Computed values

| compound | symmetry | case | measured | functional | remark | result |
|---|---|---|---|---|---|---|
| bixbyite In$_2$O$_3$ | - | oxygen interstitial, in its lowest form at each charge | - | hybrid DFT (HSE06) | not checked against measurements | charge-state transition level (+1/0) referenced to the VBM 1.03 eV; rate of change with pressure of E$_T$ − E$_V$ for the (+1/0) level -10 meV/GPa; d[E$_C$ − ε(+1/0)]/dP 47 meV/GPa |
| alpha-Al$_2$O$_3$ | - | molybdenum interstitial | - | hybrid DFT (HSE06) | a lower state may be missing; less sure for a partly filled d or f shell; an unsure finite-size correction; the carriers may be the host's own; a charge may not be stable; the host's gap may be too narrow; the guest may have taken a host atom's site; this method missed its lab check | charge-state transition level (+6/+5) referenced to the VBM 0.50 eV; charge-state transition level (+6/+5) under the CBM 7.61 eV |
| AlSb | F$\bar{4}$3m | substitutional chlorine impurity at the antimony site | - | r2SCAN+rVV10 with HSE06 band edges | spin-orbit coupling matters here, and is left out | charge-state transition level (+2/0) referenced to the VBM 0.72 eV; charge-state transition level (+2/0) under the CBM 1.03 eV |
| 3C-SiC | F$\bar{4}$3m | carbon interstitial, in its lowest form at each charge | - | DFT (r2SCAN) | not checked against measurements | charge-state transition level (+2/+1) referenced to the VBM 0.67 eV; rate of change with pressure of E$_T$ − E$_V$ for the (+2/+1) level 4 meV/GPa; d[E$_C$ − ε(+2/+1)]/dP -7 meV/GPa |
| 3C-GaP | - | phosphorus on the gallium site, in its lowest form at each charge | - | hybrid DFT (HSE06) | not checked against measurements | charge-state transition level (+2/+1) referenced to the VBM 1.10 eV; rate of change with pressure of E$_T$ − E$_V$ for the (+2/+1) level 13 meV/GPa; d[E$_C$ − ε(+2/+1)]/dP -33 meV/GPa |
| monoclinic HfO$_2$ | P2$_1$/c | substitutional bromine impurity at the oxygen site, in its lowest form at each charge | - | DD-r2SCAN | not checked against measurements | charge-state transition level (+3/+1) referenced to the VBM 1.21 eV; rate of change with pressure of E$_T$ − E$_V$ for the (+3/+1) level -18 meV/GPa; d[E$_C$ − ε(+3/+1)]/dP 26 meV/GPa |
| Hf-site Ta in free-standing 1T-HfS$_2$ single layer | - | - | - | r2SCAN+rVV10 | such values missed their lab check | charge-state transition level (+1/0) referenced to the VBM 1.15 eV; charge-state transition level (+1/0) under the CBM 0.47 eV; CTL (+1/0) w.r.t. vacuum -5.56 eV; charge-state transition level (0/-1) referenced to the VBM 1.64 eV; charge-state transition level (0/-1) under the CBM -0.01 eV; CTL (0/-1) w.r.t. vacuum -5.07 eV |
| wurtzite GaN | P6$_3$mc | gallium interstitial, net spin 1 μB at charge +2 and 0 μB at charge +1 | - | hybrid DFT (HSE06) | - | charge-state transition level (+2/+1) referenced to the VBM 2.03 eV; charge-state transition level (+2/+1) under the CBM 1.18 eV |
| InAl$_7$N$_8$ | Cm | substitutional silver impurity at the indium site, an ordered alloy | - | hybrid DFT (HSE06) | less sure for a partly filled d or f shell; the host's gap may be too narrow | charge-state transition level (+1/0) referenced to the VBM 1.07 eV; charge-state transition level (+1/0) under the CBM 3.48 eV; charge-state transition level (0/-1) referenced to the VBM 1.72 eV; charge-state transition level (0/-1) under the CBM 2.83 eV; charge-state transition level (-1/-2) referenced to the VBM 2.44 eV; charge-state transition level (-1/-2) under the CBM 2.11 eV |
| Fe interstitial within a freestanding 2H-WSe$_2$ monolayer | - | - | - | hybrid DFT (HSE06) | the same atoms are lower as another defect; such values missed their lab check | charge-state transition level (0/-1) referenced to the VBM 1.72 eV; charge-state transition level (0/-1) under the CBM 0.36 eV; CTL (0/-1) w.r.t. vacuum -3.76 eV |
| beta-Si$_3$N$_4$ | P6$_3$/m | substitutional phosphorus impurity at the nitrogen site, on the N site with 3 Si neighbours at a mean 1.73 Å, net spin 0 μB at charge +2 and 1 μB at charge +1 | - | DD-r2SCAN | one charge is never the lowest (negative U) | charge-state transition level (+2/+1) referenced to the VBM 2.06 eV; charge-state transition level (+2/+1) under the CBM 4.89 eV |
| 2H-MoS$_2$ | P6$_3$/mmc | substitutional indium impurity at the molybdenum site | - | G0W0@r2SCAN + r2SCAN+rVV10 relaxation energies | a lower state may be missing; not converged with the cell's size; not checked against measurements | charge-state transition level (-1/-2) referenced to the VBM 0.93 eV |
| O at an interstitial site in amorphous In-Zn oxide (In:Zn = 5:1 at. ratio) | - | at a site where it rests at charge 0 as a peroxide ion, with O bonded to In at 2.12 Å, In at 2.19 Å, and O bonded to In at 2.18 Å, In at 2.42 Å | - | hybrid DFT (HSE06) | a learned potential made the glass; not checked against measurements, and a related check on crystals missed; one site in one model | charge-state transition level (0/-2) referenced to the VBM 1.75 eV |
| substitutional O on the Te sublattice next to an adjacent V_Te in the same Te sublayer of unsupported monolayer 2H-MoTe$_2$ | - | - | - | dielectric-dependent range-separated hybrid r2SCAN | such values missed their lab check | charge-state transition level (0/-1) referenced to the VBM 1.24 eV; charge-state transition level (0/-1) under the CBM 0.67 eV; CTL (0/-1) w.r.t. vacuum -4.16 eV |
| cubic ZnTe | - | substitutional gold impurity at the zinc site | ZnTe (F-43m): defect level above the valence band 277 meV (for Au, acceptor) | hybrid DFT (HSE06) | spin-orbit coupling matters here, and is left out; may be too deep; less sure for a partly filled d or f shell | charge-state transition level (0/-1) referenced to the VBM 0.42 eV; charge-state transition level (0/-1) under the CBM 1.91 eV |
| rutile GeO$_2$ | - | substitutional titanium impurity at the germanium site | - | hybrid DFT (HSE06) | less sure for a partly filled d or f shell; the host's gap may be too narrow; this method missed its lab check | charge-state transition level (0/-1) referenced to the VBM 3.58 eV; charge-state transition level (0/-1) under the CBM 0.22 eV |
| zinc blende CdS | F$\bar{4}$3m | substitutional gallium impurity at the cadmium site | CdS (P63mc): defect level below the conduction band 33.1 meV (for Ga, donor, Cd site), defect level below the conduction band 33.1 meV, or 0.0331 eV (for Ga, donor) | DD-RSH-CAM + a hydrogenic model with r2SCAN's band mass | this method missed its lab check | charge-state transition level (+1/0) referenced to the VBM 2.65 eV; charge-state transition level (+1/0) under the CBM 0.03 eV |
| alpha-quartz SiO$_2$ | P3$_2$21 | substitutional magnesium impurity at the silicon site paired with the oxygen vacancy, in its lowest form at each charge | - | hybrid DFT (HSE06) | its two charges lie on unlike sites or axes; not checked against measurements | charge-state transition level (-1/-2) referenced to the VBM 5.28 eV; rate of change with pressure of E$_T$ − E$_V$ for the (-1/-2) level -39 meV/GPa; d[E$_C$ − ε(-1/-2)]/dP 144 meV/GPa |
| Te-I | - | zinc interstitial | - | hybrid DFT (HSE06) | an unsure finite-size correction; a lower state may be missing; spin-orbit coupling matters here, and is left out; this method missed its lab check | charge-state transition level (+2/0) referenced to the VBM 0.36 eV; charge-state transition level (+2/0) under the CBM 0.37 eV |
| ZB InP | - | substitutional germanium impurity at the phosphorus site, in its lowest form at each charge | InP (F-43m): defect level above the valence band 210 meV, or 0.21 eV (for Ge, acceptor, P site) | DFT (r2SCAN) | - | charge-state transition level (0/-1) referenced to the VBM 0.12 eV; rate of change with pressure of E$_T$ − E$_V$ for the (0/-1) level -2 meV/GPa; d[E$_C$ − ε(0/-1)]/dP 88 meV/GPa |
| Se-site P in free-standing 1T-ZrSe$_2$ single layer | - | - | - | r2SCAN+rVV10+SOC | depends on the cell's size; such values missed their lab check | charge-state transition level (+2/+1) referenced to the VBM -0.51 eV; charge-state transition level (+2/+1) under the CBM 1.20 eV; CTL (+2/+1) w.r.t. vacuum -6.35 eV |
| N_O in amorphous Ga-Zn oxide (Ga:Zn = 1:5) | - | at an O site originally bonded to Zn at 1.82 Å, Zn at 2.05 Å, Zn at 2.12 Å, Zn at 2.18 Å | - | hybrid DFT (HSE06) | a learned potential made the glass; not checked against measurements, and a related check on crystals missed; one site in one model | charge-state transition level (+1/-1) referenced to the VBM 1.19 eV |
| monoclinic Ga$_2$O$_3$ | - | substitutional tellurium impurity at the oxygen site, in its lowest form at each charge | - | hybrid DFT (HSE06) | not checked against measurements | charge-state transition level (+2/0) referenced to the VBM 2.19 eV; rate of change with pressure of E$_T$ − E$_V$ for the (+2/0) level 15 meV/GPa; d[E$_C$ − ε(+2/0)]/dP 31 meV/GPa |
| zinc blende InAs | - | substitutional niobium impurity at the indium site | - | r2SCAN+rVV10 with HSE06 band edges | spin-orbit coupling matters here, and is left out; less sure for a partly filled d or f shell; this method missed its lab check | charge-state transition level (+1/0) referenced to the VBM 0.40 eV; charge-state transition level (+1/0) under the CBM 0.02 eV |
| YAG (Y3Al5O12) | Ia-3d | interstitial B | - | G0W0@r2SCAN + r2SCAN relaxation energies | a lower state may be missing; the host's gap may be too narrow; not converged with the cell's size; not checked against measurements | charge-state transition level (+1/0) referenced to the VBM 6.19 eV; charge-state transition level (0/-1) referenced to the VBM 6.16 eV |
| cubic Y$_2$O$_3$ | Ia$\bar{3}$ | gold interstitial | - | DD-RSH-CAM | a lower state may be missing; spin-orbit coupling matters here, and is left out; the carriers may be the host's own; less sure for a partly filled d or f shell; a charge may not be stable; the host's gap may be too wide; this method missed its lab check | charge-state transition level (+4/+3) referenced to the VBM 1.07 eV; charge-state transition level (+4/+3) under the CBM 6.01 eV |
| Ge vacancy in free-standing puckered monolayer GeSe | - | - | - | dielectric-dependent range-separated hybrid r2SCAN | one charge is never the lowest in HSE06 (negative U); such values missed their lab check | charge-state transition level (+1/0) referenced to the VBM -0.16 eV; charge-state transition level (+1/0) under the CBM 2.81 eV; CTL (+1/0) w.r.t. vacuum -5.67 eV |
| added Mg atom in a-MgAl$_2$O$_4$ | - | mean over cells' lowest sites | - | DFT (r2SCAN) | not checked against measurements; a learned potential made the glass; charge or spin leaves the guest in some cells; a charge between them is left out, as it didn't stay on the guest | charge-state transition level (+2/0) referenced to the VBM 3.56 eV |
| Al$_7$BN$_8$ | Cm | substitutional tin impurity at the aluminum site, an ordered alloy, on the 4b site with 4 N neighbours at a mean 1.90 Å | - | DD-RSH-CAM | a charge may not be stable; this method missed its lab check | charge-state transition level (+1/0) referenced to the VBM 4.40 eV; charge-state transition level (+1/0) under the CBM 1.52 eV; charge-state transition level (0/-1) referenced to the VBM 4.48 eV; charge-state transition level (0/-1) under the CBM 1.44 eV |
| rhombohedral perovskite LaAlO$_3$ | - | substitutional magnesium impurity at the aluminum site, in its lowest form at each charge | - | DD-r2SCAN | not checked against measurements | charge-state transition level (+1/0) referenced to the VBM 0.62 eV |
| free-standing WSi$_2$N$_4$ monolayer with N at the W site | - | - | - | r2SCAN+rVV10+SOC | such values missed their lab check | charge-state transition level (-1/-2) referenced to the VBM 2.28 eV; charge-state transition level (-1/-2) under the CBM -0.05 eV; CTL (-1/-2) w.r.t. vacuum -2.93 eV |
| O_i in a-In-Ga-Zn-O (In:Ga:Zn = 1:1:4) | - | at a site where it rests at charge 0 as a peroxide ion, with O bonded to Zn at 2.02 Å, Zn at 2.06 Å, In at 2.62 Å, and O bonded to Zn at 2.03 Å, Zn at 2.05 Å, Zn at 2.10 Å | - | DFT (r2SCAN) | a learned potential made the glass; not checked against measurements, and a related check on crystals missed; one site in one model | charge-state transition level (0/-2) referenced to the VBM 0.63 eV |